* MgBi2Te4 [R-3m], neutral tellurium on the bismuth site (Te_{Bi}), relative to the pure elements, supercell of 28 atoms: r2SCAN+D3(BJ) E_f 1.62 eV
* Al5GaSe6 [Cm]: PET-OMat-S+D3(BJ) (machine-learned potential) bulk modulus K 28 GPa
* WMo2Al8 [C2/m], (100) surface plane, 13.5 Å slab: HSE06 DOS within ~0.2 eV of EF 0.267 states/eV per atom
* CdI2-type SiS2, vanadium dopant on a silicon site, 1 of 9 replaced: rVV10 total spin magnetic moment of the cell 1 Bohr magnetons, largest local spin magnetic moment μ_spin 0.946 Bohr magnetons
* CaZnGe [P63/mmc], (11-20) surface plane, 4.2 Å slab: HSE06 ionization potential 3.30 eV
* K2SiAs2 [Ibam], S substituting for As, 1 in 12: HSE06 theoretical widest gap in the density of states around EF 1.667 eV, theoretical highest occupied to lowest unoccupied eigenvalue gap 0.000 eV
* L12 TaRh3, iron dopant on a rhodium site (Fe_{Rh}), 1 of 24 replaced: PBEsol unit cell dimension a 3.841 Å, mean distance between the dopant and its 12 nearest neighbours 2.695 Å, change in cell volume per atom -0.415 %
* BaTiO3 [C2/m], neutral oxygen vacancy (V_{O}) (site 2 of 3), 30-atom host supercell: r2SCAN theoretical widest gap in the density of states around EF 2.672 eV, theoretical highest occupied to lowest unoccupied eigenvalue gap 1.155 eV [experiment: undoped BaTiO3 (tetragonal perovskite): band gap 3.2 eV (approximate value)]
* CaPS3 [R-3], nanosheet, 4-layer slab: rVV10 theoretical band-gap energy 2.64 eV
* VRu3Te6 [R-3]: r2SCAN elastic stiffness constant C33 126.5 GPa, elastic stiffness constant C44 62.78 GPa, highest Gamma-point phonon wavenumber of the calculated cell 222.8 cm^-1, ν_VRH 0.240, aggregate compressional wave velocity VP 4.335 km s⁻¹, vt (polycrystal) 2.535 km s⁻¹
* Fe2Ir3 [R-3m], (10-11) surface plane, 6.9 Å slab: r2SCAN DOS within ~0.2 eV of EF 0.948 states/eV per atom, spin polarisation near the Fermi level -18.24 %, largest local spin magnetic moment μ_spin 3.294 Bohr magnetons
* Ba3Rh7B2 [C2/m], neutral boron vacancy (V_{B}), relative to the pure elements, supercell of 36 atoms: rev-vdW-DF2 (remark: doubtful: it includes the strain energy of another functional's geometry) E_f 2.49 eV
* HfZrNi4 [F-43m], neutral Ni-on-Zr antisite, 24-atom cell: HSE06 DOS within ~0.4 eV of EF 0.515 states/eV per atom
* Y3ScAl4 [Im-3m]: HSE03 (remark: doubtful: it includes the strain energy of another functional's geometry) ΔH_mix relative to YAl (Pm-3m) and ScAl (Pm-3m) 24.87 meV atom⁻¹
* Co6BSi2 [P-62m], neutral Si vacancy, 27-atom cell, from the pure elements: PBEsol E_f 2.95 eV
* Cd3STe2 [P3m1], neutral sulfur vacancy (V_{S}) (site 1 of 2), 48-atom host supercell: LDA theoretical widest gap in the density of states around EF 0.460 eV, theoretical highest occupied to lowest unoccupied eigenvalue gap 0.460 eV
* Zr2MoN3 [C2/m], (100) surface plane, 17.1 Å slab: PBEsol theoretical band-gap energy 0.00 eV
* AgCuAl [P21/m]: MACE-MPA-0 (machine-learned potential) E_form -0.09 eV/atom
* BeZnGe2As4 [I-4]: HSE06 E_form -0.24 eV/atom
* ordered AgGa0.5Al0.5Se2 [I-4], neutral silver on the aluminum site (Ag_{Al}), relative to the pure elements, supercell of 32 atoms: PET-MAD-S 1.6 (machine-learned potential) E_f 3.24 eV
* AlGe2Sb [I-42d]: r2SCAN electron effective mass 0.15 m_e
* TiNbMoAl [P4mm]: PBEsol DOS within ~0.2 eV of EF 0.481 states/eV per atom, ⟨vF⟩ 3.057 10⁵ m/s, modulus of rigidity (Hill average) 75.58 GPa, polycrystalline Young's modulus (Hill) 196.5 GPa, elastic stiffness constant C11 275.4 GPa, elastic stiffness constant C12 115.2 GPa
* YRhZn [P-62m]: MS-PBEl DOS within ~0.2 eV of EF 0.506 states/eV per atom
* La2Cu3Ge [Fmmm], neutral copper vacancy (V_{Cu}) (site 2 of 2), relative to the pure elements, supercell of 36 atoms: r2SCAN+SOC (remark: doubtful: it includes the strain energy of another functional's geometry) E_f 0.84 eV
* ordered Ga0.4Al0.6 [R-3m], (10-11) surface plane, 5.0 Å slab: PBEsol (remark: doubtful) DOS within ~0.2 eV of EF 0.351 states/eV per atom
* ordered Mo0.25W0.75Rh2 [Cm]: PBEsol aggregate compressional wave velocity VP 6.043 km s⁻¹, vt (polycrystal) 3.331 km s⁻¹, elastic-constant Debye temperature TD 458.0 K
* LiCrSe2 [P-3m1]: PBEsol cell volume per atom 17.7 Å³/atom
* Sc6Sn2O, (0001) film, about 10 Å thick (on the ordered crystal's own axes), with Al for the outermost Sc: PBEsol workfunction 4.03 eV
* Ni2AgCu5 [Pmm2], (110) surface plane, 8.3 Å slab: HSE06 (remark: doubtful: it includes the strain energy of another functional's geometry) surface formation energy 1.27 J/m^2
* Ag3TiF7 [R3m]: optB88-vdW theoretical widest gap in the density of states around EF 1.518 eV, theoretical highest occupied to lowest unoccupied eigenvalue gap 1.518 eV
* In3SbTe2 [Immm]: OFR2 DOS within ~0.2 eV of EF 0.299 states/eV per atom
* NbWMo14 [P4/mmm], neutral hydrogen interstitial (H_{i}), relative to the pure elements, supercell of 32 atoms: HSE06 (remark: doubtful: it includes the strain energy of another functional's geometry) E_f 0.38 eV